the Si adatom on Pd/Si-terminated Fe2P-type Pd2Si(10-10), ideal cut, lowest-energy termination; DFT (r2SCAN) (remark: not checked against measurements; the crystal distorts easily, so it may depend on the cell); magnitude of the imaginary phonon frequency at the diffusion saddle point, across [001]: 2.7 THz